Task: estimate the DFT (r2SCAN) result for a (110) slab of La3Zn2Al (P4/mmm) (film 10.4 angstroms in thickness).
Answer: electronic DOS in a window of about ±0.2 eV centered on the Fermi energy 0.848 states/eV per atom

Q: What does optB88-vdW give for a (100) slab of Ti2CuH2 (I4/mmm) (film 4.7 angstroms in thickness)?
A: The electronic DOS in a window of about ±0.2 eV centered on the Fermi energy is 0.867 states/eV per atom.

Q: What does v2-sregTM give for a (110) slab of CrTaC2 (P4/mmm) (film 6.5 angstroms in thickness)?
A: The electronic DOS in a window of about ±0.2 eV centered on the Fermi energy is 0.564 states/eV per atom, the spin polarization near EF is 48.82 % and the largest local magnetic moment (spin contribution) is 2.005 μ_B.

Task: estimate the hybrid DFT (HSE06) result for a (100) slab of Zr2IrPtSi2 (Pmn2_1) (film 5.8 angstroms in thickness).
Answer: electronic DOS in a window of about ±0.2 eV centered on the Fermi energy 0.566 states/eV per atom

Task: estimate the hybrid DFT (HSE06) result for a (100) slab of marcasite-type nickel diselenide (Pnnm) (film 4.8 angstroms in thickness).
Answer: electronic DOS in a window of about ±0.2 eV centered on the Fermi energy 0.666 states/eV per atom

Q: What does hybrid DFT (HSE06) give for a (10-10) slab of V3Mo2Cr4 (P-3m1) (film 3.6 angstroms in thickness)?
A: The electronic DOS in a window of about ±0.2 eV centered on the Fermi energy is 0.646 states/eV per atom.

Task: estimate the HISS result for a (010) slab of La7Bi3N2 (Cmmm) (film 12.7 angstroms in thickness).
Answer: electronic DOS in a window of about ±0.2 eV centered on the Fermi energy 0.619 states/eV per atom

Task: estimate the r²SCAN+SOC result for a (110) slab of WMoPt4 (P4/mmm) (film 7.8 angstroms in thickness).
Answer: electronic DOS in a window of about ±0.2 eV centered on the Fermi energy 0.840 states/eV per atom

Task: estimate the r²SCAN+D3(BJ)-ATM result for a (010) slab of Zr2Ti3Ge4 (P2_1/c) (film 10.3 angstroms in thickness).
Answer: electronic DOS in a window of about ±0.2 eV centered on the Fermi energy 0.709 states/eV per atom

Task: estimate the mTASK result for the (110) surface of BaSrIn (F-43m) (5.8 Å film).
Answer: electronic DOS in a window of about ±0.2 eV centered on the Fermi energy 1.545 states/eV per atom

Task: estimate the DFT (r2SCAN) result for a (100) slab of PdAuAg4 (C2/m) (film 8.5 angstroms in thickness).
Answer: electronic DOS in a window of about ±0.2 eV centered on the Fermi energy 0.293 states/eV per atom

Q: What does r²SCAN+rVV10 give for Ta3Nb2C5 (Immm)?
A: The electronic DOS in a window of about ±0.2 eV centered on the Fermi energy is 0.316 states/eV per atom.